Within PBEsol, W diffusion along the (11-21)[1-100] symmetric tilt grain boundary in hcp Ru (remark: the same calculation in r2SCAN missed its lab check) is found to have a segregation energy relative to the most stable site in bulk Ru (negative = favourable) of -0.17 eV.